Calculated properties

Ta$_4$AlC$_3$ MAX phase; r2SCAN+D3(BJ)-ATM; density of states within about 0.4 eV of the Fermi level: 0.305 states/eV per atom
NiNbGe$_2$(100) surface in No. 129, thickness t = 11.0 Å; PBEsol; density of states within about 0.2 eV of the Fermi level: 0.849 states/eV per atom; largest spin moment on one atom: 0.000 μB